## InAl3NSb3 in R3m
mBEEF results
density of states within about 0.2 eV of the Fermi energy: 0.301 states/eV per atom

## MgIn2 in R32
r²SCAN+rVV10 results
remark: doubtful
density of states within about 0.2 eV of the Fermi energy: 0.374 states/eV per atom

## Ta2W2Ir in I4/mmm
PBEsol+SOC results
density of states within about 0.2 eV of the Fermi energy: 0.736 states/eV per atom

## Sc2SnTe4 in Cmmm
r²SCAN results
density of states within about 0.2 eV of the Fermi energy: 0.364 states/eV per atom

## tantalum digermanide in P4/nmm
HISS results
density of states within about 0.2 eV of the Fermi energy: 0.305 states/eV per atom

## BaPd3Au2 in P6/mmm
MS-B86bl results
density of states within about 0.2 eV of the Fermi energy: 0.689 states/eV per atom

## Zn3Y in Pm-3m
HSE results
density of states within about 0.2 eV of the Fermi energy: 0.661 states/eV per atom
mean carrier speed at the Fermi energy: 5.874 10⁵ m/s

## Ti2Ag in I4/mmm, -1.5% uniaxial deformation along [001], cell otherwise fixed
GGA-PBEsol results
density of states within about 0.2 eV of the Fermi energy: 0.679 states/eV per atom
mean carrier speed at the Fermi energy: 3.346 10⁵ m/s
ΔE vs. the undeformed cell: 1.584 meV atom⁻¹
stress along the uniaxial loading direction (positive for tension): -2.371 GPa

## LaPd4Zn in F-43m
BLYP results
density of states within about 0.2 eV of the Fermi energy: 0.408 states/eV per atom

## SrYRu2Ge2 in P4mm, on the lattice of SrCaRu2Ge2
HSE results
density of states within about 0.2 eV of the Fermi energy: 0.523 states/eV per atom

## Y3AsTe2 in P-3m1, +0.75% biaxial strain in the (0001) plane
r²SCAN+SOC results
density of states within about 0.2 eV of the Fermi energy: 0.444 states/eV per atom
ΔE vs. the undeformed cell: 1.013 meV atom⁻¹
mean in-plane normal stress in the tension-positive convention: 0.746 GPa

## Pd3In in Pmm2
MS-PBEl results
density of states within about 0.2 eV of the Fermi energy: 0.518 states/eV per atom
mean carrier speed at the Fermi energy: 4.181 10⁵ m/s